DFT results

self-trapped holes (a peroxide at charge +2) in amorphous In-Ga oxide (In:Ga = 1:2) (on atoms within a few Å of an O site at the top of the valence band, originally bonded to Ga at 1.80 Å, In at 2.13 Å, In at 2.20 Å, Fermi level at the conduction band minimum, against the perfect film) was studied in r2SCAN (remark: a learned potential made the glass; not checked against measurements, and a related check on crystals missed; one site in one model), where its energy of formation for charge state +2 equals 2.96 eV.

atomic H adsorbed on Si-terminated ZrSi2(021) (axes c < a < b) was studied in r2SCAN+rVV10//rev-vdW-DF2 (remark: the same calculation in rev-vdW-DF2 missed its lab check), where its formation energy relative to H2(g) equals -0.66 eV.

Within r2SCAN, a N2 molecule at an interstitial site in amorphous InGaZnO with an In:Ga:Zn ratio of 2:2:1 (at the edge of a void, where it stays intact as N2 at net charge 0, neither N attached to a metal, electron chemical potential at the CBM, N2 gas reservoir) (remark: a learned potential made the glass; not checked against measurements; without dispersion; one site in one model) is found to have an energy of formation for charge state 0 of 1.17 eV.

one added water molecule (whole or as two hydroxyls) in amorphous Ga-Zn oxide (Ga:Zn = 1:5) (at a site beside a void where it rests at charge 0 as two hydroxyls, with O bonded to Ga at 1.83 Å, Zn at 1.89 Å, and O bonded to Zn at 1.97 Å, Zn at 2.07 Å, Fermi level at the conduction band minimum, against water vapour) was studied in HISS (remark: a learned potential made the glass; not checked against measurements, and a related check on crystals missed; without dispersion; one site in one model; includes a lasting rearrangement of the glass), where its energy of formation for charge state 0 equals -0.86 eV.

Within rev-vdW-DF2, SiBr2CH3 adsorbed on Si-terminated t-WSi2(112) (remark: this method missed its lab check; some starts fell apart, so it may be short-lived) is found to have a formation energy relative to CH4(g), SiH4(g), HBr(g) and H2(g) of -2.67 eV.

Within r2SCAN+rVV10//rev-vdW-DF2, cyclo[CCHCHCHCHCH] adsorbed on Al-terminated RuAl(100) precovered with 7.4 Al per nm² (1.07 nm² cell) (remark: the same calculation in rev-vdW-DF2 missed its lab check on clean surfaces) is found to have a formation energy relative to CH4(g) and H2(g) of 7.14 eV and an E_ads − E_ads(clean surface), positive if weaker of 0.04 eV.

Within HSE06 (relaxed in HSE06), amorphous indium gallium oxide (3:1 In:Ga) with one O replaced by F (O position with first-shell In at 2.06, 2.07, 2.10 Å in the undefected host, E_F at the CB minimum, (1/2)F2 and (1/2)O2 as energy references) (remark: a learned potential made the glass; not checked against measurements; one site in one model) is found to have an energy of formation for charge state +1 of -1.48 eV and an energy of formation for charge state -1 of 0.47 eV.

N_O in amorphous In-Ga-Zn-O (In:Ga:Zn = 1:1:4) (average over sites, Fermi energy at the conduction band bottom, with respect to ½N2 and ½O2) was studied in HSE06 (relaxed in HSE06) (remark: a learned potential made the glass; not checked against measurements, and a related check on crystals missed), where its energy of formation for charge state +1 equals 5.57 eV, its energy of formation for charge state 0 equals 4.64 eV and its energy of formation for charge state -1 equals 3.92 eV.

Mo((CH3)3CNH2)N adsorbed on Mo/N-terminated β-Mo2N(001) was studied in rev-vdW-DF2 (remark: this method missed its lab check), where its E_form using solid Mo and CH4, NH3 and H2 gases as references equals 2.07 eV.

Within RPBE//rev-vdW-DF2, the CH2N–NiSi(010) adsorption system (nickel/silicon surface termination, Miller indices in the b < a < c setting) (remark: the same calculation in rev-vdW-DF2 missed its lab check) is found to have a formation energy referenced to gas-phase CH4, NH3 and H2 of 1.65 eV.

Within DD-PBE0, amorphous indium gallium zinc oxide (In:Ga:Zn = 2:1:3 in atomic ratio) with interstitial fluorine (fluoride site at q = -1, bond lengths F–Zn 1.95 and 1.96 Å, F–In 2.60 Å, E_F at the CBM, relative to ½F2) (remark: a learned potential made the glass; not checked against measurements; one site in one model) is found to have an energy of formation for charge state -1 of -3.24 eV.

Within rev-vdW-DF2, Al(N(CH3)2)(iPr-amd) adsorbed on Al/Ni-terminated NiAl(110) (iPr-amd: N,N'-diisopropylacetamidinate) (remark: this method missed its lab check) is found to have an E_form using solid Al and CH4, NH3 and H2 gases as references of 5.05 eV.

interstitial H near the Si(111)/SiO2 interface (9.0 Å into the Si from interface 2, bonded to 2 Si at charge +1, bonded to 1 Si at charge -1, Fermi level at the VBM of Si, against H2 molecules) was studied in HSE06 (remark: one site in one model; not checked against measurements), where its formation energy for a defect charge of +1 equals 0.86 eV, its formation energy for a defect charge of 0 equals 1.84 eV and its formation energy for a defect charge of -1 equals 2.48 eV.

interstitial O in amorphous In-Ga-Zn oxide (In:Ga:Zn = 1:4:1) (at a site where it rests at charge 0 as a peroxide ion, with O bonded to Ga at 1.89 Å, In at 2.11 Å, and O bonded to Ga at 1.94 Å, Zn at 2.10 Å, Fermi level at the conduction band minimum, against ½O2) was studied in DD-PBE0 (remark: a learned potential made the glass; not checked against measurements, and a related check on crystals missed; one site in one model), where its energy of formation for charge state 0 equals 1.06 eV and its energy of formation for charge state -2 equals -2.53 eV.

Within HISS, the O2 interstitial in amorphous Ga-Zn oxide with a cation ratio of Ga:Zn = 1:2 (E_F = E_CBM, with respect to O2(g), site bordering a void, geometry at charge 0: spin-triplet O2, both O atoms without metal bonds) (remark: a learned potential made the glass; not checked against measurements, and a related check on crystals missed; without dispersion; one site in one model) is found to have an energy of formation for charge state 0 of 0.14 eV and an energy of formation for charge state -1 of -0.92 eV.

Within r2SCAN, N_O in amorphous In-Ga-Zn-O (In:Ga:Zn = 5:1:6) (E_F = E_C, relative to ½N2 and ½O2, O site bonded in the pristine host to Zn at 1.94, 1.97 and 2.03 Å and In at 2.10 Å) (remark: a learned potential made the glass; not checked against measurements, and a related check on crystals missed; a single hole may be bound too weakly; one site in one model) is found to have an energy of formation for charge state 0 of 4.79 eV.